Relaxed structures from a DFT study of an O vacancy near the interface of amorphous Al2O3 on amorphous SiO2

They can include metastable forms and reference structures, such as a clean host or a free molecule. Learned potentials proposed many of the starting structures, and made any amorphous part.

A reaction's end (Al52HO147Si35, charge +1), relaxed in r2SCAN:
235
Lattice="11 0 0 0 11 0 0 0 24.3453" pbc="T T T"
Al 2.142 8.922 0
Al 2.782 2.495 0.104
O 1.04 2.001 0.231
O 2.978 6.044 0.349
Si 7.085 7.431 0.251
O 3.974 8.948 0.294
Si 8.931 5.24 0.394
Al 6.043 4.746 0.574
O 2.176 10.592 0.666
Al 10.6 2.913 0.752
Al 0.497 0.405 0.898
O 7.719 4.381 1.136
O 9.726 1.462 1.218
O 6.047 6.503 1.156
Al 9.864 7.832 1.189
O 8.089 8.324 1.212
O 9.593 6.096 1.64
O 1.798 8.119 1.571
Al 3.719 10.292 1.558
O 5.005 0.481 1.674
O 2.802 3.317 1.726
Al 2.404 6.497 1.913
O 5.502 4.085 2.088
O 10.969 3.583 2.339
Al 8.587 1.269 2.546
O 10.512 8.588 2.582
O 0.571 10.946 2.637
O 7.502 10.878 2.661
Al 4.145 3.415 2.848
Al 7.439 9.134 2.796
O 1.312 5.512 2.901
Al 5.471 6.818 2.894
O 5.844 8.491 2.899
Al 1.241 9.274 2.871
Al 7.223 4.137 2.985
Al 10.381 5.188 2.972
O 7.186 2.305 3.051
Al 1.589 3.645 3.052
O 3.063 9.932 3.145
Al 5.945 0.943 3.192
O 3.709 6.553 3.168
O 8.833 4.433 3.665
O 4.557 2.055 3.846
O 6.374 5.616 3.906
O 9.6 1.386 3.997
O 1.685 2.084 4.013
Al 0.331 0.954 4.052
O 8.4 8.412 4.061
O 3.06 4.096 4.155
O 10.258 6.291 4.317
Al 10.208 8.025 4.318
O 1.004 8.566 4.486
O 5.59 10.819 4.598
Al 3.06 5.816 4.731
Al 3.91 10.246 4.656
Al 3.207 2.24 5.078
Al 9.177 5.206 5.33
O 10.854 3.296 5.446
Al 9.372 2.373 5.455
O 0.263 10.911 5.513
O 3.025 0.475 5.625
O 3.577 8.766 5.584
Al 6.242 5.947 5.748
O 4.412 5.718 5.795
Al 7.899 8.229 5.779
O 8.35 3.679 6.032
O 8.027 6.402 5.961
Al 1.88 8.316 5.954
O 1.99 6.561 6.08
O 6.119 7.733 6.148
O 7.98 10.049 6.09
Al 6.506 0.042 6.179
O 9.852 8.364 6.166
Al 9.696 10.422 6.464
Al 1.619 0.121 6.638
O 6.555 1.688 6.553
O 3.48 3.02 6.657
O 10.311 5.485 6.725
O 9.472 1.229 6.771
Al 4.738 8.521 6.885
O 6.098 4.616 7.015
Al 7.101 3.181 7.146
Al 10.972 3.924 7.052
O 5.589 10.015 7.221
Al 4.338 4.579 7.266
O 1.706 9.475 7.353
Al 9.82 6.913 7.622
O 1.286 1.455 7.714
O 1.54 4.239 7.697
Al 1.835 5.949 7.839
O 10.142 10.469 8.198
Al 2.516 2.822 8.276
O 3.541 5.888 8.324
Al 10.513 1.307 8.357
O 10.12 3.104 8.387
O 0.469 6.977 8.451
O 8.76 8.123 8.505
O 4.008 8.752 8.514
O 8.717 5.696 8.746
O 7.35 3.3 8.947
O 4.245 3.602 8.943
Al 2.441 9.373 9.028
Al 5.713 9.627 8.978
Al 8.934 9.712 9.233
O 7.325 10.409 9.293
Al 8.973 4.046 9.359
Al 7.744 7.003 9.408
O 6.225 7.932 9.612
O 5.053 0.127 9.704
Al 5.817 3.649 9.828
O 1.918 2.728 9.953
O 2.429 10.862 9.959
Al 3.702 5.352 10.141
O 10.835 1.026 10.19
O 1.754 5.457 10.165
Al 0.677 6.883 10.241
O 1.895 8.21 10.313
O 5.601 5.294 10.375
Al 6.669 0.656 10.503
Al 1.581 1.234 10.832
O 9.499 9.87 10.849
O 8.294 1.24 10.91
O 9.802 4.158 10.893
O 5.908 2.408 11.098
O 7.773 6.74 11.139
O 4 6.878 11.123
Al 4.033 10.836 11.109
Si 9.643 0.418 11.216
Al 5.856 6.978 11.217
O 10.307 7.256 11.172
Al 1.504 3.958 11.283
Si 2.931 7.99 11.633
O 3.321 4.155 11.674
O 3.689 9.332 11.877
O 5.816 10.919 11.931
O 3.077 0.976 12.07
O 0.937 2.365 12.209
O 7.602 3.978 12.205
Si 9.049 7.075 12.15
Si 9.182 4.289 12.39
Si 6.443 2.964 12.589
O 0.908 4.964 12.609
O 10.173 0.622 12.729
O 1.996 7.385 12.782
O 6.007 7.774 12.78
O 9.263 5.751 13.049
O 8.575 8.241 13.158
Si 10.78 2.007 13.331
O 5.322 3.875 13.318
Si 3.716 4.029 13.271
O 9.728 3.198 13.419
Si 6.099 0.246 13.495
O 6.865 1.692 13.499
Si 1.658 5.986 13.574
Si 3.24 1.107 13.707
Si 7.073 8.411 13.801
O 3.12 2.695 14
O 3.094 5.317 14.034
O 6.897 10.018 14.123
O 4.657 0.502 14.179
O 2.135 0.213 14.463
O 0.724 6.4 14.801
O 0.157 1.742 14.872
O 6.993 7.716 15.262
Si 1.052 0.618 15.602
O 0.217 10.362 16.137
Si 0.01 6.492 16.224
O 9.824 5.403 16.428
O 10.372 7.962 16.464
O 1.819 1.264 16.85
Si 6.853 7.804 16.861
O 1.139 6.226 17.343
O 5.411 7.209 17.306
Si 10.693 9.325 17.262
O 7.077 9.38 17.327
O 7.82 6.698 17.54
O 8.198 1.147 17.625
Si 8.852 5.484 17.728
O 1.626 3.669 17.786
O 8.218 3.977 17.933
O 3.204 8.224 17.946
O 9.44 9.923 18.071
Si 7.964 10.548 18.087
Si 1.823 2.13 18.187
Si 1.842 5.175 18.323
O 3.411 5.595 18.339
Si 4.218 7.019 18.342
O 0.739 9.013 18.443
Si 8.041 2.495 18.585
O 3.251 1.951 18.934
O 9.746 6.011 18.985
Si 2.22 8.925 19.006
O 6.543 2.271 19.2
O 0.719 1.529 19.254
O 2.724 10.406 19.319
O 7.273 10.744 19.558
O 1.103 5.204 19.787
O 9.08 2.441 19.872
O 4.699 7.185 19.907
Si 3.335 0.721 19.985
Si 6.356 0.957 20.148
O 4.851 0.443 20.325
Si 10.639 5.725 20.292
O 2.303 8.021 20.358
Si 0.781 1.355 20.88
O 9.693 4.715 21.138
Si 3.644 7.502 21.102
Si 9.636 3.13 21.24
O 2.354 1.109 21.257
O 10.95 6.867 21.36
O 0.217 2.743 21.511
O 10.828 0.249 21.554
O 6.734 1.407 21.621
O 3.36 6.191 22.029
O 4.25 8.677 22.033
O 9.831 8.991 22.137
O 8.756 2.696 22.522
H 1.835 3.865 22.541
Si 10.955 7.898 22.578
Si 9.968 10.483 22.712
Si 7.687 1.528 22.887
O 1.455 8.45 22.871
O 8.53 0.15 23.01
O 2.541 3.929 23.21
Si 4.982 9.239 23.336
O 5.215 10.791 23.34
Si 3.513 5.326 23.37
O 4.994 4.733 23.579
O 6.326 8.353 23.563
O 7.984 6.27 23.864
O 10.479 7.337 24.018
O 10.722 10.321 24.14
O 6.758 1.926 24.153
O 10.035 4.266 24.172
Al 5.128 1.243 24.304

A reaction's end (Al52HO147Si35, charge +1), relaxed in r2SCAN:
235
Lattice="11 0 0 0 11 0 0 0 24.3453" pbc="T T T"
Al 5.396 1.121 0.005
Al 2.497 2.776 0.041
O 0.923 2.017 0.201
Si 7.065 7.483 0.262
O 3.96 9.022 0.27
Si 8.871 5.282 0.41
O 3.103 6.105 0.392
Al 5.981 4.849 0.596
O 2.171 10.669 0.641
Al 10.485 2.917 0.74
Al 0.455 0.414 0.891
O 7.65 4.434 1.148
O 9.669 1.438 1.22
O 6.027 6.579 1.19
Al 9.853 7.854 1.184
O 8.076 8.381 1.214
O 1.805 8.176 1.566
Al 3.682 10.337 1.551
O 4.974 0.552 1.659
O 2.764 3.241 1.736
O 9.528 6.132 1.659
Al 2.398 6.534 1.892
O 5.444 4.107 2.079
O 10.916 3.571 2.33
Al 8.545 1.288 2.558
O 10.507 8.591 2.588
O 0.551 10.958 2.631
O 7.448 10.907 2.673
O 1.27 5.513 2.81
Al 7.423 9.158 2.81
Al 4.099 3.437 2.854
Al 10.352 5.203 2.949
Al 5.429 6.869 2.919
O 5.818 8.541 2.936
Al 1.223 9.287 2.879
Al 1.539 3.655 3.043
Al 7.184 4.176 2.982
O 7.147 2.337 3.054
O 3.053 9.979 3.144
Al 5.915 0.983 3.231
O 3.666 6.603 3.202
O 8.8 4.456 3.659
O 4.521 2.079 3.854
O 6.335 5.643 3.902
Al 0.301 0.96 4.049
O 9.569 1.396 4.002
O 1.648 2.1 4.024
O 3.008 4.129 4.139
O 8.392 8.426 4.062
O 10.265 6.289 4.315
Al 10.199 8.025 4.321
O 0.998 8.576 4.493
O 5.563 10.85 4.615
Al 3.891 10.259 4.667
Al 3.05 5.837 4.752
Al 3.167 2.248 5.084
Al 9.172 5.21 5.327
O 10.824 3.325 5.443
Al 9.352 2.384 5.462
O 0.241 10.918 5.511
O 2.998 0.485 5.628
O 3.565 8.777 5.59
O 4.403 5.718 5.802
Al 6.232 5.954 5.751
Al 7.888 8.235 5.779
O 8.013 6.408 5.943
O 8.331 3.69 6.032
Al 1.868 8.324 5.965
O 1.981 6.573 6.1
O 7.965 10.058 6.088
Al 6.494 0.053 6.193
O 6.107 7.74 6.154
O 9.838 8.37 6.168
Al 9.679 10.431 6.467
Al 1.593 0.129 6.641
O 6.546 1.701 6.556
O 3.462 3.034 6.651
O 10.293 5.5 6.731
O 9.458 1.239 6.775
Al 4.727 8.529 6.892
O 6.09 4.628 7.022
Al 10.958 3.941 7.054
Al 7.091 3.194 7.154
O 5.579 10.022 7.228
Al 4.332 4.584 7.274
O 1.691 9.486 7.357
Al 9.812 6.925 7.633
O 1.269 1.469 7.71
O 1.528 4.249 7.696
Al 1.828 5.956 7.871
O 10.132 10.48 8.199
Al 2.504 2.832 8.274
O 3.54 5.892 8.333
Al 10.5 1.32 8.362
O 10.106 3.118 8.388
O 0.456 6.992 8.462
O 8.75 8.134 8.511
O 3.996 8.759 8.517
O 8.703 5.708 8.752
O 4.242 3.598 8.936
O 7.34 3.31 8.953
Al 2.43 9.385 9.031
Al 5.708 9.634 8.985
Al 8.929 9.723 9.241
O 7.32 10.418 9.295
Al 8.961 4.058 9.365
Al 7.734 7.015 9.418
O 6.215 7.943 9.623
O 5.051 0.139 9.701
Al 5.806 3.655 9.834
O 1.905 2.743 9.948
O 2.422 10.876 9.953
O 10.829 1.038 10.19
Al 3.698 5.367 10.151
O 1.746 5.473 10.151
Al 0.666 6.899 10.254
O 1.887 8.224 10.317
O 5.591 5.301 10.382
Al 6.665 0.666 10.507
Al 1.577 1.249 10.83
O 8.291 1.251 10.91
O 9.793 4.169 10.897
O 9.497 9.883 10.854
O 5.902 2.413 11.101
O 7.762 6.75 11.148
O 3.994 6.892 11.13
Al 4.031 10.85 11.104
Si 9.639 0.432 11.221
Al 5.85 6.987 11.234
O 10.293 7.27 11.177
Al 1.493 3.971 11.278
Si 2.925 8.006 11.637
O 3.31 4.168 11.669
O 3.683 9.349 11.874
O 5.814 10.923 11.931
O 3.081 1.002 12.051
O 0.933 2.38 12.206
O 7.596 3.981 12.211
Si 9.038 7.086 12.161
Si 9.176 4.298 12.396
Si 6.436 2.969 12.595
O 0.899 4.988 12.593
O 10.17 0.638 12.732
O 1.989 7.401 12.783
O 6 7.77 12.803
O 9.253 5.76 13.054
O 8.565 8.253 13.165
Si 10.781 2.02 13.337
O 5.311 3.882 13.314
Si 3.705 4.036 13.268
O 9.728 3.211 13.423
Si 6.088 0.249 13.498
O 6.855 1.696 13.503
Si 1.648 5.999 13.571
Si 3.228 1.115 13.691
Si 7.067 8.414 13.823
O 3.108 2.702 13.993
O 3.083 5.325 14.028
O 6.879 10.021 14.133
O 4.642 0.509 14.17
O 2.108 0.205 14.405
O 0.71 6.412 14.791
O 0.169 1.758 14.875
O 7.011 7.724 15.285
Si 1.061 0.612 15.578
O 0.204 10.374 16.118
Si 0.034 6.479 16.236
O 9.829 5.411 16.431
O 10.427 7.956 16.505
O 1.893 1.23 16.798
Si 6.867 7.796 16.889
O 1.179 6.152 17.315
O 5.43 7.177 17.312
Si 10.717 9.344 17.269
O 7.075 9.372 17.362
O 8.187 1.138 17.604
O 7.851 6.707 17.569
Si 8.877 5.483 17.747
O 1.624 3.596 17.799
O 8.237 3.975 17.93
O 3.161 8.098 17.892
O 9.45 9.922 18.069
Si 7.974 10.547 18.098
Si 1.864 2.055 18.166
Si 1.876 5.107 18.309
O 3.454 5.504 18.312
Si 4.222 6.948 18.326
O 0.784 9.098 18.445
Si 8.056 2.488 18.568
O 3.287 1.907 18.927
O 9.784 5.985 19.003
Si 2.272 8.899 18.963
O 0.77 1.364 19.187
O 6.563 2.282 19.202
O 2.942 10.331 19.189
O 7.315 10.765 19.583
O 9.103 2.393 19.84
O 1.151 5.183 19.768
O 4.683 7.166 19.888
Si 3.402 0.655 19.951
Si 6.402 0.983 20.17
Si 10.693 5.667 20.3
O 2.308 8.043 20.345
O 4.908 0.471 20.387
Si 0.823 1.234 20.822
O 9.748 4.639 21.124
Si 3.644 7.506 21.094
O 2.379 0.93 21.209
Si 9.729 3.054 21.191
O 0.287 2.641 21.389
O 10.995 6.792 21.389
O 10.856 0.154 21.53
O 6.797 1.464 21.639
O 4.255 8.73 21.979
O 3.397 6.252 22.07
O 9.845 8.902 22.15
O 8.932 2.582 22.523
Si 10.987 7.829 22.592
Si 9.999 10.402 22.686
Si 7.81 1.477 22.862
O 1.465 8.444 22.871
O 8.545 0.046 22.961
O 2.527 4.03 23.252
Si 4.965 9.247 23.299
O 5.253 10.798 23.3
Si 3.501 5.304 23.373
O 5.039 4.769 23.549
O 6.308 8.381 23.559
O 7.958 6.326 23.875
H 3.97 1.986 24.065
O 10.515 7.304 24.051
O 10.728 10.284 24.143
O 6.939 1.857 24.187
O 9.944 4.285 24.189
Al 2.122 8.976 24.332

A reaction's end (Al52HO147Si35, charge +1), relaxed in r2SCAN:
235
Lattice="11 0 0 0 11 0 0 0 24.3453" pbc="T T T"
Al 2.801 2.641 0.049
Al 2.348 8.639 0.016
Si 7.189 7.357 0.173
O 2.987 6.085 0.312
O 4.175 8.56 0.278
O 1.161 1.911 0.354
Si 9.009 5.143 0.393
Al 6.089 4.706 0.554
O 2.55 10.309 0.703
Al 1.027 0.216 0.82
Al 10.64 2.796 0.759
O 9.457 1.624 1.143
O 7.755 4.338 1.141
O 6.149 6.486 1.133
Al 9.899 7.768 1.216
O 8.116 8.297 1.185
O 9.645 6.027 1.648
O 1.847 8.008 1.63
Al 4.126 9.674 1.745
O 2.874 3.317 1.773
O 4.903 0.373 1.869
Al 2.418 6.368 1.904
H 4.086 0.895 1.96
O 5.542 4.109 2.112
O 0.022 3.54 2.337
Al 8.534 1.311 2.522
O 5.665 8.63 2.59
O 10.518 8.581 2.596
O 0.738 10.889 2.566
Al 7.399 9.156 2.696
O 7.426 10.903 2.664
Al 5.471 6.825 2.797
Al 4.189 3.471 2.908
Al 1.309 9.187 2.891
Al 7.248 4.151 2.97
Al 10.408 5.121 2.999
O 1.359 5.462 3.008
Al 1.616 3.582 3.074
O 3.743 6.496 3.144
O 7.164 2.321 3.168
O 3.141 9.745 3.224
Al 5.976 0.958 3.353
O 8.848 4.388 3.676
O 9.63 1.349 3.935
O 4.556 2.047 3.859
O 6.402 5.712 3.868
Al 0.351 0.876 3.968
O 1.69 2.029 4.028
O 8.273 8.389 3.998
O 3.068 4.05 4.213
O 10.223 6.284 4.298
Al 10.182 8.014 4.301
O 0.996 8.519 4.508
Al 3.008 5.797 4.725
Al 3.891 10.197 4.746
O 5.572 10.774 4.664
Al 3.195 2.222 5.098
Al 9.163 5.203 5.332
Al 9.395 2.391 5.37
O 10.85 3.363 5.39
O 0.26 10.878 5.466
O 3.015 0.455 5.649
Al 6.219 5.956 5.719
O 3.55 8.724 5.668
O 4.391 5.708 5.767
Al 7.869 8.232 5.752
O 8.347 3.66 6.016
O 8.008 6.404 5.957
Al 1.845 8.278 5.995
O 1.963 6.526 6.108
O 6.089 7.737 6.12
O 9.802 8.386 6.106
O 7.957 10.053 6.076
Al 6.488 0.02 6.245
Al 9.677 10.434 6.417
Al 1.583 0.104 6.629
O 6.517 1.676 6.569
O 9.489 1.247 6.697
O 3.483 2.994 6.674
O 10.286 5.49 6.727
Al 10.963 3.93 7.023
O 6.086 4.608 6.976
Al 4.72 8.469 6.95
Al 7.094 3.175 7.126
Al 4.327 4.579 7.251
O 5.571 9.974 7.256
O 1.663 9.469 7.372
Al 9.783 6.896 7.634
O 1.262 1.454 7.69
O 1.531 4.225 7.681
Al 1.821 5.931 7.891
O 10.097 10.49 8.16
Al 10.491 1.317 8.323
Al 2.503 2.813 8.269
O 3.551 5.903 8.307
O 10.099 3.111 8.357
O 0.437 6.983 8.45
O 8.731 8.131 8.484
O 3.977 8.755 8.562
O 8.691 5.705 8.743
O 7.334 3.307 8.929
O 4.233 3.625 8.945
Al 2.406 9.381 9.045
Al 5.68 9.632 9.013
Al 8.905 9.725 9.207
Al 8.957 4.048 9.341
O 7.296 10.42 9.294
Al 7.722 7.014 9.409
O 6.201 7.936 9.611
O 5.027 0.149 9.707
Al 5.81 3.66 9.821
O 1.904 2.729 9.941
O 2.401 10.873 9.964
Al 3.706 5.354 10.127
O 1.744 5.464 10.101
O 10.813 1.041 10.161
Al 0.654 6.887 10.242
O 1.867 8.212 10.324
O 5.597 5.306 10.369
Al 6.646 0.674 10.505
Al 1.554 1.244 10.831
O 9.488 9.883 10.816
O 8.275 1.253 10.897
O 9.779 4.165 10.876
O 5.89 2.422 11.092
O 7.752 6.753 11.137
O 3.98 6.875 11.127
Al 4.01 10.852 11.115
Si 9.626 0.43 11.19
Al 5.839 6.985 11.227
O 10.28 7.267 11.158
Al 1.489 3.969 11.259
Si 2.915 7.995 11.637
O 3.296 4.17 11.661
O 3.685 9.334 11.857
O 5.795 10.936 11.931
O 3.045 0.978 12.08
Si 9.03 7.087 12.146
O 0.915 2.387 12.195
O 7.581 3.992 12.194
Si 9.162 4.299 12.375
O 0.882 5.014 12.545
Si 6.419 2.984 12.586
O 10.164 0.63 12.7
O 1.981 7.412 12.796
O 5.996 7.788 12.783
O 9.243 5.76 13.037
O 8.565 8.263 13.142
Si 10.759 2.012 13.318
O 5.294 3.9 13.303
Si 3.686 4.045 13.263
O 9.71 3.208 13.401
Si 6.082 0.263 13.496
O 6.843 1.713 13.495
Si 1.614 6.004 13.562
Si 3.219 1.119 13.718
Si 7.067 8.428 13.8
O 3.1 2.71 13.992
O 3.043 5.323 14.024
O 6.886 10.036 14.115
O 4.642 0.517 14.178
O 2.124 0.233 14.49
O 0.647 6.394 14.77
O 0.126 1.737 14.857
O 7.015 7.731 15.256
Si 1.025 0.633 15.618
O 0.212 10.358 16.139
Si 10.963 6.503 16.215
O 9.783 5.412 16.447
O 10.329 7.976 16.457
O 1.752 1.302 16.871
Si 6.85 7.83 16.855
O 1.126 6.258 17.297
O 5.387 7.267 17.259
Si 10.677 9.328 17.269
O 7.078 9.406 17.308
O 7.789 6.717 17.558
O 8.141 1.178 17.653
O 1.659 3.72 17.76
Si 8.82 5.5 17.759
O 8.163 4.001 17.974
O 3.21 8.307 17.961
O 9.434 9.963 18.067
Si 7.949 10.568 18.092
Si 1.821 2.188 18.196
Si 1.842 5.229 18.294
O 3.405 5.661 18.288
Si 4.213 7.079 18.318
O 0.718 8.987 18.445
Si 8.001 2.515 18.633
O 3.265 1.954 18.896
O 9.73 6.035 18.997
Si 2.197 8.952 19.034
O 0.72 1.668 19.298
O 6.531 2.268 19.315
O 2.624 10.453 19.37
O 7.255 10.723 19.565
O 1.111 5.271 19.753
O 9.06 2.458 19.888
O 4.718 7.199 19.875
Si 3.309 0.758 19.988
Si 6.338 0.91 20.197
O 4.818 0.42 20.325
Si 10.654 5.764 20.294
O 2.321 8.022 20.363
Si 0.784 1.391 20.911
O 9.742 4.735 21.138
Si 3.668 7.475 21.086
O 2.376 1.214 21.265
Si 9.568 3.164 21.269
O 10.924 6.933 21.348
O 10.974 0.114 21.469
O 6.68 1.207 21.725
O 0.048 2.617 21.66
O 3.421 6.195 22.034
O 4.295 8.678 21.993
O 9.851 9.014 22.296
O 8.509 2.889 22.465
Si 10.995 7.897 22.62
Si 10.114 10.54 22.729
Si 7.699 1.562 22.915
O 1.512 8.406 22.906
O 8.728 0.321 23.002
O 2.605 3.921 23.261
Si 3.502 5.242 23.346
Si 5.085 9.071 23.311
O 6.475 8.239 23.419
O 5.061 4.791 23.573
O 5.277 10.611 23.551
O 8.104 6.193 23.846
Al 5.064 1.245 24.053
O 10.558 7.307 24.064
O 10.914 10.444 24.133
O 6.702 1.888 24.163
O 10.115 4.179 24.179

A reaction's end (Al52HO147Si35, charge +1), relaxed in HSE06:
235
Lattice="11 0 0 0 11 0 0 0 24.3453" pbc="T T T"
Al 5.382 1.097 0.012
Al 2.111 8.96 0.002
Al 2.506 2.773 0.065
O 0.939 2.011 0.245
Si 7.069 7.458 0.282
O 3.951 8.994 0.293
Si 8.874 5.253 0.418
O 3.095 6.092 0.393
Al 5.991 4.83 0.61
O 2.174 10.646 0.665
Al 10.501 2.904 0.784
Al 0.469 0.405 0.917
O 7.655 4.418 1.167
O 6.031 6.557 1.206
Al 9.854 7.834 1.189
O 8.078 8.353 1.233
O 9.684 1.431 1.257
O 9.557 6.107 1.649
O 1.801 8.154 1.578
Al 3.684 10.313 1.563
O 4.976 0.53 1.67
O 2.775 3.248 1.754
Al 2.409 6.517 1.901
O 5.455 4.091 2.096
O 10.931 3.571 2.357
Al 8.551 1.271 2.581
O 10.509 8.577 2.589
O 0.559 10.947 2.653
O 7.451 10.893 2.683
O 1.286 5.505 2.836
Al 7.426 9.144 2.82
Al 4.109 3.429 2.869
Al 5.44 6.85 2.931
O 5.83 8.517 2.945
Al 1.225 9.274 2.886
Al 7.189 4.161 2.994
Al 10.36 5.195 2.961
O 7.153 2.32 3.066
Al 1.554 3.653 3.063
Al 5.917 0.969 3.236
O 3.678 6.584 3.207
O 3.058 9.961 3.155
O 8.804 4.449 3.666
O 4.522 2.066 3.861
O 6.34 5.626 3.914
O 9.574 1.382 4.02
O 1.653 2.098 4.036
Al 0.308 0.957 4.065
O 8.401 8.425 4.071
O 3.021 4.118 4.156
O 10.26 6.284 4.317
Al 10.201 8.019 4.326
O 0.995 8.57 4.501
O 5.564 10.843 4.622
Al 3.891 10.258 4.675
Al 3.058 5.831 4.757
Al 3.172 2.241 5.092
Al 9.171 5.205 5.33
O 10.826 3.315 5.448
Al 9.357 2.379 5.472
O 0.245 10.912 5.522
O 2.997 0.48 5.634
O 3.57 8.777 5.596
O 4.407 5.716 5.81
Al 6.235 5.948 5.757
Al 7.898 8.227 5.787
O 8.015 6.401 5.949
O 8.337 3.684 6.037
Al 1.875 8.321 5.968
O 1.991 6.571 6.1
O 7.971 10.05 6.093
Al 6.502 0.044 6.196
O 6.115 7.733 6.16
O 9.838 8.361 6.17
Al 9.682 10.429 6.47
O 6.563 1.69 6.554
Al 1.596 0.122 6.65
O 3.465 3.025 6.659
O 10.297 5.494 6.728
O 9.464 1.233 6.78
Al 4.737 8.527 6.891
O 6.087 4.613 7.013
Al 10.954 3.934 7.056
Al 7.093 3.185 7.151
O 5.587 10.017 7.232
Al 4.332 4.576 7.276
O 1.703 9.48 7.362
Al 9.815 6.914 7.634
O 1.272 1.464 7.715
O 1.524 4.24 7.693
Al 1.828 5.945 7.866
O 10.13 10.477 8.198
Al 2.503 2.831 8.274
O 3.537 5.879 8.329
Al 10.504 1.315 8.359
O 10.103 3.111 8.386
O 0.46 6.973 8.463
O 8.758 8.128 8.508
O 4.007 8.753 8.513
O 8.708 5.705 8.744
O 7.339 3.311 8.946
O 4.244 3.597 8.939
Al 2.445 9.377 9.034
Al 5.711 9.62 8.988
Al 8.931 9.715 9.236
O 7.32 10.399 9.304
Al 8.958 4.056 9.357
Al 7.744 7.011 9.413
O 6.222 7.927 9.611
O 5.055 0.121 9.708
Al 5.809 3.649 9.833
O 1.918 2.73 9.951
O 2.428 10.867 9.956
Al 3.703 5.354 10.141
O 10.834 1.031 10.183
O 1.754 5.458 10.15
Al 0.674 6.883 10.253
O 1.895 8.209 10.308
O 5.593 5.293 10.373
Al 6.666 0.648 10.511
Al 1.579 1.237 10.829
O 9.508 9.875 10.843
O 8.292 1.231 10.897
O 9.773 4.162 10.89
O 5.912 2.408 11.099
O 7.768 6.74 11.138
O 4 6.878 11.116
Al 4.03 10.839 11.108
Si 9.643 0.421 11.207
Al 5.854 6.975 11.215
O 10.298 7.257 11.171
Al 1.514 3.958 11.28
Si 2.933 7.989 11.624
O 3.322 4.16 11.67
O 3.689 9.33 11.859
O 5.804 10.925 11.934
O 3.073 0.976 12.065
Si 9.043 7.072 12.15
O 0.936 2.367 12.2
O 7.595 3.972 12.225
Si 9.173 4.288 12.39
Si 6.436 2.959 12.596
O 0.91 4.974 12.586
O 10.171 0.63 12.715
O 1.998 7.384 12.767
O 6.003 7.768 12.775
O 9.256 5.75 13.043
O 8.563 8.238 13.152
Si 10.781 2.006 13.323
O 5.313 3.87 13.316
Si 3.711 4.029 13.268
O 9.736 3.202 13.411
Si 6.088 0.244 13.498
O 6.854 1.687 13.502
Si 1.654 5.988 13.561
Si 3.236 1.108 13.7
Si 7.063 8.406 13.797
O 3.117 2.694 13.987
O 3.083 5.314 14.026
O 6.885 10.011 14.112
O 4.649 0.503 14.178
O 2.13 0.212 14.443
O 0.707 6.41 14.769
O 0.152 1.728 14.86
O 6.984 7.716 15.254
Si 1.059 0.615 15.591
O 0.249 10.35 16.13
Si 0.023 6.489 16.208
O 9.834 5.407 16.413
O 10.398 7.96 16.462
O 1.833 1.277 16.819
Si 6.864 7.809 16.854
O 1.18 6.204 17.284
O 5.424 7.233 17.31
Si 10.72 9.322 17.258
O 7.104 9.382 17.307
O 7.828 6.696 17.518
O 8.179 1.151 17.58
Si 8.863 5.488 17.712
O 1.677 3.666 17.775
O 8.219 3.983 17.905
O 3.216 8.227 17.954
O 9.465 9.944 18.039
Si 7.985 10.554 18.057
Si 1.87 2.128 18.164
Si 1.878 5.178 18.29
O 3.443 5.601 18.311
Si 4.234 7.027 18.345
O 0.755 9.005 18.443
Si 8.043 2.495 18.546
O 3.309 1.925 18.875
O 9.762 6.025 18.956
Si 2.234 8.922 19.017
O 0.782 1.527 19.238
O 6.563 2.27 19.201
O 2.728 10.405 19.321
O 7.316 10.748 19.534
O 1.127 5.24 19.735
O 9.098 2.422 19.805
O 4.712 7.183 19.907
Si 3.372 0.72 19.952
Si 6.382 0.942 20.125
O 4.885 0.411 20.274
Si 10.669 5.729 20.257
O 2.322 8.02 20.364
Si 0.845 1.342 20.862
O 9.729 4.698 21.065
Si 3.66 7.485 21.108
O 2.426 1.144 21.229
Si 9.652 3.121 21.166
O 10.949 6.854 21.351
O 10.994 0.148 21.532
O 0.171 2.658 21.491
O 6.728 1.344 21.626
O 4.254 8.696 22.013
O 3.416 6.221 22.069
O 9.847 8.97 22.147
O 8.713 2.765 22.429
Si 10.957 7.862 22.581
Si 10.068 10.463 22.673
Si 7.763 1.531 22.812
O 8.662 0.203 22.922
O 1.446 8.431 22.89
O 2.538 4.013 23.265
Si 4.958 9.218 23.329
O 5.221 10.769 23.325
Si 3.507 5.287 23.384
O 5.04 4.753 23.573
O 6.31 8.37 23.593
O 7.949 6.295 23.893
O 10.464 7.321 24.025
H 3.954 1.957 24.089
O 10.754 10.305 24.142
O 6.901 1.856 24.154
O 9.935 4.239 24.206
